Calculations on rutile TiO2 (P42/mnm) with DFT (PBEsol) (remark: without LO-TO splitting) yield a highest-frequency Γ mode without LO–TO splitting of 794 cm-1. When it is measured, the highest zone-centre phonon is 826 cm⁻¹ (rutile, Raman-active B2g mode). Calculations on ordered In0.75Al0.25Sb0.25As0.75 (No. 156) with PBE+D3 (remark: without LO-TO splitting) yield a highest-frequency Γ mode without LO–TO splitting of 298 cm-1.